Calculated properties

Ruddlesden-Popper Sr4Ti3O10 in which potassium occupies 2 of the Sr sites and tantalum occupies 2 of the Ti sites in each 2-formula-unit cell, lowest arrangement found, stress-free, space group C2, the ideal Ruddlesden-Popper cell's axes a ≤ b; PBEsol (remark: not checked against measurements; the Ruddlesden-Popper cell can't hold tilts that may lower it; includes local shifts around the defects); average polar shift of Ti in the a direction: 0.000 Å; b component of the average Ti polar displacement: 0.000 Å; average polar displacement of Ti along c: 0.033 Å
TiO2:Lu,Ta (rutile, 1 Lu_Ti + 1 Ta_Ti in 16 f.u.), lowest arrangement found, stress-free, space group Cm, the ideal rutile cell's axes a ≤ b; r²SCAN+rVV10 (remark: not checked against measurements; the rutile cell can't hold a distortion that may lower it; functionals disagree on how polar it is; undoped rutile TiO2 comes out much too soft; includes local shifts around the defects); average polar shift of Ti in the a direction: 0.006 Å; b component of the average Ti polar displacement: 0.006 Å; average polar displacement of Ti along c: 0.033 Å
a (001) superlattice of perovskite SrTiO3 and CaTiO3, 1 and 3 cation planes in turn, stress-free, space group Pmc21, pseudocubic axes a ≤ b; LDA (remark: not checked against measurements; omits the quantum motion that keeps real SrTiO3 non-polar); average polar shift of Ti in the a direction: 0.008 Å; b component of the average Ti polar displacement: 0.008 Å; average polar displacement of Ti along c: 0.000 Å
rutile TiO2 with 1 Sr for Ti and 1 O vacancy in 12 formula units, lowest arrangement found, stress-free, space group P1, the ideal rutile cell's axes a ≤ b; PBEsol (remark: not checked against measurements; the rutile cell is probably only metastable; the rutile cell is partly reconstructed; the rutile cell can't hold a distortion that may lower it; undoped rutile TiO2 comes out much too soft; includes local shifts around the defects); average polar shift of Ti in the a direction: 0.224 Å; b component of the average Ti polar displacement: 0.051 Å; average polar displacement of Ti along c: 0.074 Å
(La, Li) co-doped anatase TiO2 (1 La_Ti + 1 Li_i in 16 f.u.), lowest arrangement found, stress-free, space group P1, the ideal anatase cell's axes a ≤ b; r²SCAN+rVV10 (remark: not checked against measurements; includes local shifts around the defects); average polar shift of Ti in the a direction: 0.013 Å; b component of the average Ti polar displacement: 0.012 Å; average polar displacement of Ti along c: 0.001 Å
Ruddlesden-Popper Sr4Ti3O10 with 2 La for Sr and 2 Sc for Ti in 2 formula units, lowest arrangement found, stress-free, space group P1, the ideal Ruddlesden-Popper cell's axes a ≤ b; PBEsol (remark: not checked against measurements; the Ruddlesden-Popper cell can't hold tilts that may lower it; includes local shifts around the defects); average polar shift of Ti in the a direction: 0.015 Å; b component of the average Ti polar displacement: 0.018 Å; average polar displacement of Ti along c: 0.027 Å
anatase TiO2 with 4 Sb_Ti + 1 Ti vacancy per 16 f.u., lowest arrangement found, stress-free, space group P1, the ideal anatase cell's axes a ≤ b; LDA (remark: not checked against measurements; includes local shifts around the defects); average polar shift of Ti in the a direction: 0.009 Å; b component of the average Ti polar displacement: 0.007 Å; average polar displacement of Ti along c: 0.000 Å; ionic polarisation (point-charge model, formal valences): 1.5 μC/cm²
BaTiO3 (perovskite, 8 f.u. cell, 1 Mg in place of Ti, 2 La in place of Ba), lowest arrangement found, stress-free, space group Cm, pseudocubic axes a ≤ b ≤ c; PBEsol (remark: not checked against measurements; functionals disagree on whether it's polar; includes local shifts around the defects); average polar shift of Ti in the a direction: 0.019 Å; b component of the average Ti polar displacement: 0.094 Å; average polar displacement of Ti along c: 0.094 Å
rutile-type TiO2 with 1 Dy on the Ti sublattice and 1 F on the O sublattice per 16-formula-unit cell, lowest arrangement found, stress-free, space group Cm, the ideal rutile cell's axes a ≤ b; PBEsol (remark: not checked against measurements; the rutile cell can't hold a distortion that may lower it; undoped rutile TiO2 comes out much too soft; includes local shifts around the defects); average polar shift of Ti in the a direction: 0.034 Å; b component of the average Ti polar displacement: 0.033 Å; average polar displacement of Ti along c: 0.000 Å
TiO2 in the rutile structure with 4 V in place of Ti and 1 vacant Ti site for every 16 formula units, lowest arrangement found, stress-free, space group C2, the ideal rutile cell's axes a ≤ b; PBEsol (remark: not checked against measurements; functionals disagree on how polar it is; undoped rutile TiO2 comes out much too soft; includes local shifts around the defects); average polar shift of Ti in the a direction: 0.017 Å; b component of the average Ti polar displacement: 0.017 Å; average polar displacement of Ti along c: 0.000 Å
(Bi, H) co-doped anatase TiO2 (1 Bi_Ti + 1 H_i in 16 f.u.), lowest arrangement found, stress-free, space group Pm, the ideal anatase cell's axes a ≤ b; PBEsol (remark: not checked against measurements; includes local shifts around the defects); average polar shift of Ti in the a direction: 0.000 Å; b component of the average Ti polar displacement: 0.000 Å; average polar displacement of Ti along c: 0.016 Å; ionic polarisation (point-charge model, formal valences): 3.5 μC/cm²
TiO2:B,Ta (rutile, 1 B_Ti + 1 Ta_Ti in 16 f.u.), lowest arrangement found, stress-free, space group P1, the ideal rutile cell's axes a ≤ b; PBEsol (remark: not checked against measurements; the rutile cell can't hold a distortion that may lower it; undoped rutile TiO2 comes out much too soft; includes local shifts around the defects); average polar shift of Ti in the a direction: 0.004 Å; b component of the average Ti polar displacement: 0.016 Å; average polar displacement of Ti along c: 0.013 Å